DFT results

r2SCAN gives Cu₂Ga (P-62m, hexagonal) a volume-normalized absorption cross section of a small nanosphere in water (400–700 nm) of 15 μm²/μm³ and a volume-normalized absorption cross section of a small nanosphere in water (700–1350 nm) of 4.2 μm²/μm³.
r²SCAN+rVV10 shifted to the HSE06 gap predicts that C₄H₁₂BN (P-1, triclinic) has a refractive index n (λ → ∞) of 1.61, an ε_∞ of 2.61, a real part of the complex refractive index at 589 nm of 1.63, an optical anisotropy Δn in the long-wavelength limit of 0.034, an optical birefringence at 589 nm of 0.037 and a ν_d of 63.
r2SCAN gives CoGa2Al6 (P-62m) a shortest Co–Al bond length of 2.42 Å and a shortest Ga–Al bond length of 2.62 Å.
r2SCAN predicts that Ca2MgGe2 (P4/mbm) has a stiffness matrix element C11 of 86.6 GPa, a stiffness matrix element C12 of 29.5 GPa, a stiffness matrix element C13 of 33.1 GPa, a stiffness matrix element C33 of 89.1 GPa, a stiffness matrix element C44 of 42.4 GPa and a stiffness matrix element C66 of 54.3 GPa.